Task: estimate the LAK on r2SCAN geometries result for a Zn atom (bonded to 4 O; 3.98 Å from the defect) at an O vacancy (charge +2; the missing O was bonded to 2 Ga and 1 Zn; nearest metals Zn at 2.2 Å, Ga at 2.3 Å, Ga at 2.6 Å, Zn at 3.3 Å and Zn at 3.5 Å) in amorphous indium gallium zinc oxide with an atomic ratio of In:Ga:Zn = 1:2:1 (remark: such values missed their lab check; a learned potential made the glass).
Answer: QCC C_Q for Zn-67 -19.8 MHz